{"compound": "Cu2GeHgS2Se2", "space_group": "C2, monoclinic", "system": "Te incorporated on the Se sublattice, 1 in 8", "method": "r2SCAN+rVV10", "theoretical energy gap between occupied and unoccupied states [eV]": 0.027}
{"compound": "ordered Sn0.2Ge0.8Se0.4Te0.6", "space_group": "R3m, rhombohedral", "system": "Sb incorporated on the Se sublattice (site 1 of 2), 1 in 8", "method": "vdW-DF-cx", "theoretical energy gap between occupied and unoccupied states [eV]": 0.000, "theoretical maximum gap around the Fermi energy [eV]": 0.215}